Computed values

PBEsol run on Al2GaPAs2 in Imm2, No. 44, [100], [001] shear strain component = +2.25% finished: calculated lowest direct bandgap = 1.558 eV
HSE06 run on In2W3O12 in Pbcn, No. 60 finished: calculated energy gap = 6.2 eV
r2SCAN run on Ni3InSn2 in P6/mmm, No. 191 finished: cell volume per atom = 17 Å³ per atom
r2SCAN run on Pt6CuSb in P4/mmm, No. 123, P4/mmm-type order, 67% pairs of dissimilar atoms finished: cell volume per atom = 15 Å³ per atom
PBEsol run on CsMg2Cd2As3 in P4mm finished: formation energy per atom = -0.4 eV atom⁻¹
r2SCANh run on Cu2NiO2 in C2/c, spins up-up-down-down (remark: doubtful: the k-mesh, or the interpolation on it, may be too coarse) finished: magnetic energy difference E − E(FM start) = 8.094 meV per Ni atom
r2SCAN+D3(BJ) run on WNb2S4Se2 in P3m1, +4.5% biaxial strain in the (0001) plane finished: calculated energy gap = 0.0 eV
SevenNet-0 (machine-learned potential) run on CrTiNbN3 in P3m1, No. 156 finished: formation energy per atom = -1.0 eV atom⁻¹
LAK run on Sr2AlNbO6 in Fm-3m (remark: doubtful) finished: direction-averaged hole mass mh (harmonic mean) = 1.179 m0
DD-r2SCANH run on C8H6S2 in P21/c, -0.75% uniaxial strain along [001] finished: calculated energy gap = 4.8 eV
r2SCAN run on WC-type MoN in P-6m2, No. 187 finished: lattice constant a = 2.865 Å, lattice parameter c = 2.845 Å, mass density = 9.026 g/cm^3, nearest-neighbor distance averaged over all atoms = 2.182 Å; vs experimental value: a = 2.87, c = 2.81 Å (Bh); MoN (hexagonal): density = 9.18 g/cm³ (theoretical (full) density)
PET-OMat-S (machine-learned potential) run on Nb5Cu2 in I4/mmm, No. 139 finished: formation energy per atom = 0.0 eV atom⁻¹
LDA run on Ca2V3O8 in C2/m, No. 12, (001) plane strained biaxially by +1.5%, remaining dimensions unchanged finished: net magnetic moment μ = 0.2 μ_B/atom
PBEsol+DMFT run on CoAlGe in Pnma, No. 62 finished: calculated energy gap = 0.0 eV
r2SCAN run on La2Rh4GaAl3 in P-4m2 finished: cell volume per atom = 19 Å³ per atom
PBEsol run on Fe2Pt5Ni3 in C2/m, No. 12, -1% uniaxial deformation along [010] finished: maximum distance from Ni to its first-shell neighbors = 2.795 Å, average lateral strain = 0.398 %